Simulation summary

Q: What does DFT-PBEsol give for a dilute Cr impurity in A15 W?
A: The ΔH_sol(Cr on W site) is 0.27 eV, the E_sol(Cr_W) at the solubility limit is 0.27 eV and the relaxation volume of Cr on the W site is -4.3 Å3.

Task: estimate the DFT-r2SCAN result for the (011) surface of orthorhombic Lu3Ir3Ga8 in Immm.
Answer: surface formation energy 1.36 J m⁻²

Task: estimate the HSEsol result for tetragonal Pb7MgAl16Te32 in I422.
Answer: cell volume per atom 30.7 Å^3/atom

Task: estimate the DFT-r2SCAN result for the (211) surface of orthorhombic Sc12Cu5In in Immm.
Answer: surface formation energy 1.47 J m⁻²